With a mean-field microkinetic model on r2SCAN+rVV10//rev-vdW-DF2 (worse than guessing on published processes), we obtain for thermal ALD of CuAl2 on Al/Cu-terminated θ-CuAl2(101) from [Cu(iPr-amd)]2, then AlCl3, then H2 (doses: 10 Pa for 2 s then 100 Pa for 10 s then 100 Pa for 10 s, with 5 s purges, iPr-amd: N,N'-diisopropylacetamidinate) (remark: this model missed its lab check; growth from the precursor alone may be false; the precursor already loosens a ligand as it lands; the model has no sink for the precursor's carbon, so any that stays limits growth; saturation is unsure, as dense layers rebuild the surface; self-limited growth, off the film's composition; not yet steady; growth that counts as self-limited may still rise with the dose) a net number of Al atoms deposited per unit area per cycle at 300 °C of 0.00 atoms/nm² and a net number of Cu atoms deposited per unit area per cycle at 300 °C of 5.6 atoms/nm².
Calculations on thermal ALD of NiAl on Al/Ni-terminated NiAl(110) from Ni(iPr-amd)2, then Al(CH3)3 (doses: 10 Pa for 2 s then 100 Pa for 10 s, with 5 s purges, iPr-amd: N,N'-diisopropylacetamidinate) with a mean-field microkinetic model on optB88-vdW//rev-vdW-DF2 (worse than guessing on published processes) (remark: this model missed its lab check; the precursor already loosens a ligand as it lands; the model has no sink for the precursor's carbon, so any that stays limits growth; no growth of NiAl, with solid AlN favoured; that may be false, as this functional puts deposition too far uphill; not yet steady) yield a net number of Al atoms deposited per unit area per cycle at 200 °C of 0.046 atoms/nm² and a net number of Ni atoms deposited per unit area per cycle at 200 °C of 0.024 atoms/nm².
Calculations on thermal ALD of Ni2Al3 on Al-terminated Ni2Al3(10-11) from NiCp2, then Al(CH3)2Cl, then H2 (doses: 10 Pa for 2 s then 100 Pa for 10 s then 100 Pa for 10 s, with 5 s purges) with a mean-field microkinetic model on RPBE//rev-vdW-DF2 (worse than guessing on published processes) (remark: this model missed its lab check; the model has no sink for the precursor's carbon, so any that stays limits growth; the cycles deposit an excess of the co-reactant's metal, with solid C favoured; the co-reactant alone keeps depositing its own metal) yield a net number of Al atoms deposited per unit area per cycle at 300 °C of 3.1 atoms/nm², a net number of Ni atoms deposited per unit area per cycle at 300 °C of 0.00 atoms/nm², a net number of Al atoms deposited per unit area per cycle at 400 °C of 84 atoms/nm² and a net number of Ni atoms deposited per unit area per cycle at 400 °C of 0.00 atoms/nm².
Calculations on thermal ALD, film: Al₃Ta, starting surface: Al₃Ta(110), Al-terminated, pulse sequence: Ta(CH₃O)₅, Al(CH₃)₃, H₂ (doses: 10 Pa for 2 s then 100 Pa for 10 s then 100 Pa for 10 s, with 5 s purges) with a mean-field microkinetic model on r2SCAN+rVV10//rev-vdW-DF2 (worse than guessing on published processes) (remark: this model missed its lab check; the model has no sink for the precursor's carbon, so any that stays limits growth; saturation is unsure, as dense layers rebuild the surface; no growth of Al3Ta, with solid Al2O3 favoured; that may be false, as this functional puts deposition too far uphill) yield a net number of Al atoms deposited per unit area per cycle at 100 °C of -0.019 atoms/nm² and a net number of Ta atoms deposited per unit area per cycle at 100 °C of 0.00 atoms/nm².
Calculations on thermal ALD of TiAl on Al-terminated γ-TiAl(110) from Ti(N(CH3)2)2Cl2, then Al(C2H5)3 (doses: 10 Pa for 2 s then 100 Pa for 10 s, with 5 s purges) with a mean-field microkinetic model on rev-vdW-DF2 (worse than guessing on published processes) (remark: this model missed its lab check; growth from the precursor alone may be false; the model has no sink for the precursor's carbon, so any that stays limits growth; saturation is unsure, as dense layers rebuild the surface; no growth of TiAl, with solid TiC favoured; that may be false, as this functional puts deposition too far uphill) yield a net number of Al atoms deposited per unit area per cycle at 100 °C of 0.00 atoms/nm², a net number of Ti atoms deposited per unit area per cycle at 100 °C of 0.00 atoms/nm², a net number of Al atoms deposited per unit area per cycle at 200 °C of 0.13 atoms/nm² and a net number of Ti atoms deposited per unit area per cycle at 200 °C of 0.12 atoms/nm².
With a mean-field microkinetic model on optB88-vdW//rev-vdW-DF2 (worse than guessing on published processes), we obtain for thermal ALD of Al3Ti on Al-terminated Al3Ti(110) from TiCpCl3, then AlH3(N(CH3)3) (doses: 10 Pa for 2 s then 100 Pa for 10 s, with 5 s purges) (remark: this model missed its lab check; the model has no sink for the precursor's carbon, so any that stays limits growth; the cycles deposit an excess of the co-reactant's metal; the co-reactant alone keeps depositing its own metal) a net number of Al atoms deposited per unit area per cycle at 100 °C of 160000 atoms/nm², a net number of Ti atoms deposited per unit area per cycle at 100 °C of 0.00 atoms/nm² and a net number of Al atoms deposited per unit area per cycle at 200 °C of 4.7e+06 atoms/nm².
With a mean-field microkinetic model on RPBE//rev-vdW-DF2 (worse than guessing on published processes), we obtain for thermal ALD of CuAl on Al/Cu-terminated η2-CuAl(001) (axes b < c < a) from Cu(hfac)(vtms), then Al(CH3)2Cl, then H2 (doses: 10 Pa for 2 s then 100 Pa for 10 s then 100 Pa for 10 s, with 5 s purges, hfac: hexafluoroacetylacetonate, vtms: vinyltrimethylsilane, SiC5H12) (remark: this model missed its lab check; the precursor already loosens a ligand as it lands; the model has no sink for the precursor's carbon, so any that stays limits growth; saturation is unsure, as dense layers rebuild the surface; no growth of CuAl, with solid C favoured; that may be false, as this functional puts deposition too far uphill) a net number of Al atoms deposited per unit area per cycle at 300 °C of 0.00 atoms/nm², a net number of Cu atoms deposited per unit area per cycle at 300 °C of 0.00 atoms/nm², a net number of Al atoms deposited per unit area per cycle at 400 °C of 0.042 atoms/nm² and a net number of Cu atoms deposited per unit area per cycle at 400 °C of 0.010 atoms/nm².
With a mean-field microkinetic model on RPBE//rev-vdW-DF2 (worse than guessing on published processes), we obtain for thermal ALD of RuAl on Al/Ru-terminated RuAl(110) from RuCp2, then AlH3(N(CH3)3) (doses: 10 Pa for 2 s then 100 Pa for 10 s, with 5 s purges) (remark: this model missed its lab check; the model has no sink for the precursor's carbon, so any that stays limits growth; the cycles deposit an excess of the co-reactant's metal; the co-reactant alone keeps depositing its own metal) a net number of Al atoms deposited per unit area per cycle at 100 °C of 1500 atoms/nm² and a net number of Ru atoms deposited per unit area per cycle at 100 °C of 0.00 atoms/nm².